First-principles data

cubic GaAlSr6O2 [Fm-3m] | WC (remark: doubtful: it includes the strain energy of another functional's geometry) | alloy formation enthalpy from the Pm-3m parent compounds Sr3GaO and Sr3AlO: 0.491 meV/atom